Q: What does LDA give for HgGeS (P3m1)?
A: The calculated band gap is 0.85 eV.